First-principles data

DFT-PBE gives ilmenite CdSnO3 in R-3 a calculated smallest direct gap of 0.838 eV. When CdSnO3 (R-3) is measured, the band gap is 3.07 eV (ilmenite).
DFT-PBE predicts that rock-salt SrS in Fm-3m has a calculated smallest direct gap of 2.982 eV. As measured, SrS (Fm-3m) has a smallest direct gap of 4.83 eV (NaCl structure, 2 K, at X).
PBE0 gives magnesium orthotitanate in Fd-3m (on the lattice of Mg2SiO4) a calculated smallest direct gap of 7.359 eV.
DFT-HSE06 gives a two-dimensional (2D) nanosheet of ZrSeTe a calculated smallest direct gap of 1.375 eV.